formula, system, functional, remark, result
NH3(ads) → NH2(ads) + H(ads) on Mo(110) at an O precoverage of 10.7 nm⁻², 1.12 nm² cell, r2SCAN+rVV10//rev-vdW-DF2, "the same calculation in rev-vdW-DF2 missed its lab check on clean surfaces' barriers; the layer has a lower arrangement that the search missed; the barrier may be too high, as the path starts above the reactants' lowest state", transition-state energy relative to the adsorbed reactant 1.19 eV; difference in gas-referenced transition-state energy between the covered and clean surfaces (covered − clean) 0.18 eV
dissociation of adsorbed Ti(C2H4)Cl3 into adsorbed TiCl3 and C2H4 on the Al-terminated Al3Ti(110) surface, -, r2SCAN+rVV10//rev-vdW-DF2, the same calculation in rev-vdW-DF2 missed its lab check, transition-state energy relative to the adsorbed reactant 0.70 eV
the reaction Rh(acac)(cod)* → Rh(acac)* + cod* on Rh(211) precovered with 11.2 H per nm², "1.78 nm² cell, acac: acetylacetonate, cod: 1,5-cyclooctadiene", rev-vdW-DF2, "this method missed its lab check on clean surfaces' barriers; a lower path may have been missed; only an estimate, as no saddle converged", transition-state energy relative to the adsorbed reactant 0.76 eV; transition-state energy relative to the gas-phase reactant -1.29 eV
the reaction CH3CHCH2* → CH3CHCH* + H* on N-terminated ε-TaN(10-11), -, r2SCAN+rVV10//rev-vdW-DF2, the same calculation in rev-vdW-DF2 missed its lab check, transition-state energy relative to the adsorbed reactant 0.86 eV; transition-state energy relative to the gas-phase reactant -1.52 eV
decomposition of adsorbed Co(CH2CHCH2)(CO) to adsorbed Co(CH2CHCH2) and adsorbed CO on Co/Si-terminated CoSi(100), -, rev-vdW-DF2, this method missed its lab check, transition-state energy relative to the adsorbed reactant 0.35 eV
reaction MoH(Cp)* → Mo(Cp)* + H* on Si-terminated Mo3Si(110), -, RPBE//rev-vdW-DF2, -, transition-state energy relative to the adsorbed reactant 0.43 eV
reaction Ti(cyclo[CCHCHCHCH])(Cp)* → Ti(Cp)* + cyclo[CCHCHCHCH]* on Si-terminated TiSi(210) (axes b < c < a), -, r2SCAN+rVV10//rev-vdW-DF2, the same calculation in rev-vdW-DF2 missed its lab check, transition-state energy relative to the adsorbed reactant 0.34 eV
reaction SiCl* → Cl* + Si* on Ni/Si-terminated NiSi(010) (axes b < a < c), -, rev-vdW-DF2, this method missed its lab check; the saddle is mainly another motion than the bond's breaking, transition-state energy relative to the adsorbed reactant 0.48 eV
reaction Ru(Me-amd)(CO)2* → Ru(CO)2* + Me-amd* on Ru(10-15), "Me-amd: N,N'-dimethylacetamidinate", rev-vdW-DF2, this method missed its lab check, transition-state energy relative to the adsorbed reactant 0.22 eV
elementary step MoOBr3* + * → MoOBr2* + Br* on tetragonal MoSi2(112) with Si termination, -, rev-vdW-DF2, this method missed its lab check, transition-state energy relative to the adsorbed reactant 0.26 eV
elementary step HCO* + * → CH* + O* on tetragonal WSi2(112) with Si termination, -, optB88-vdW//rev-vdW-DF2, the same calculation in rev-vdW-DF2 missed its lab check, transition-state energy relative to the adsorbed reactant 0.80 eV
CH3N(CH)CH3* → CH3N(C)CH3* + H* on W(110), -, RPBE//rev-vdW-DF2, -, transition-state energy relative to the adsorbed reactant 0.36 eV